DFT results

| formula | symmetry | system | functional | remark | result |
|---|---|---|---|---|---|
| orthorhombic Ca₂PtPdSn₄ | Amm2, no. 38 | neutral Pd vacancy, vs. pure elements, 32 atoms/cell | PBEsol | - | E_form 1.9 eV |
| Li6LaCeBi4 | C2/m | - | r²SCAN | doubtful: it includes the strain energy of another functional's geometry | formation energy per atom -0.9 eV per atom |
| cubic KNa₂P (110) surface | Fm3̄m, no. 225 | 5.1-Å-thick slab | vdW-DF-cx | - | ionization potential 2.4 eV |
| rhombohedral BiInF₆ | R3̄, no. 148 | neutral In vacancy, calculated in a cell of 32 atoms | PBEsol | - | net spin magnetisation per cell 3 μB; largest single-site spin moment (m_max) 0.276 μB |
| rhombohedral SrPd₂Ga | R3̄m, no. 166 | neutral Sr vacancy (16-fold site), vs. pure elements, 48 atoms/cell | r²SCAN | - | E_form 1.6 eV |
| MgHg2STe2 | P1 | - | PBEsol | - | bulk modulus K 44 GPa |
| hexagonal YGaO₃ | P6₃cm, no. 185 | substitutional Mn impurity at the Ga site, 1-in-6 replacement | optPBE-vdW | - | net spin magnetisation per cell 3.997 μB; largest single-site spin moment (m_max) 3.573 μB |
| cubic Y₄Po₃Te | Pm3̄m, no. 221 | - | r²SCAN | - | formation energy per atom -1.2 eV per atom |
| cubic Pd₇Cu | Fm3̄m, no. 225 | substitutional Fe impurity at the Cu site, 1-in-4 replacement | PBEsol+SOC | - | largest single-site spin moment (m_max) 3.338 μB; max. abs. orbital moment on a single atom 0.059 μB |
| tetragonal AuCuIn (100) surface | I4mm, no. 107 | 8.5-Å-thick slab | HSE06 | - | calculated E_gap 0.0 eV |
| tetragonal Zr₂Nb | P4/nmm, no. 129 | neutral Nb vacancy, calculated in a cell of 24 atoms | SG4 | - | N(E) within ~0.4 eV of EF 1.437 states/eV per atom |
| trigonal HfCoAl | P31m, no. 157 | substitutional Ga impurity at the Co site (9-fold site), 1-in-9 replacement | PBEsol | - | N(E) within ~0.4 eV of EF 0.628 states/eV per atom |
| 4H-NbSe₂ | P6̄m2, no. 187 | substitutional Bi impurity at the Se site (site 4 of 4), 1-in-24 replacement | r²SCAN+D3(BJ) | - | lattice parameter a 3.445 Å; length of lattice vector c 25.57 Å; ⟨d⟩ from the doped site to its 3 NNs 3.076 Å; volume change per atom 0.613 % |
| elpasolite Cs₂NaInBr₆ | - | neutral O at an interstitial site, vs. pure elements, 30 atoms/cell | HSE06 | doubtful: it includes the strain energy of another functional's geometry | E_form 0.6 eV |
| monoclinic MnFe₂Co₃Ni₆ | P2/m, no. 10 | neutral Fe on the Co site (next to 2 Co, 2 Fe, 2 Mn and 6 Ni), vs. pure elements, 24 atoms/cell | HSE06 | doubtful: it includes the strain energy of another functional's geometry | E_form 0.4 eV |
| orthorhombic Ti₂TaSi₆ | C222, no. 21 | - | PBEsol | - | N(E) within ~0.2 eV of EF 0.297 states/eV per atom; G_VRH 141.5 GPa; Young's modulus (Voigt–Reuss–Hill average) 331.9 GPa; Poisson's ratio (Hill) 0.173; polycrystalline P-wave velocity 7.802 km/s; transverse acoustic velocity vT in polycrystalline form 4.905 km/s |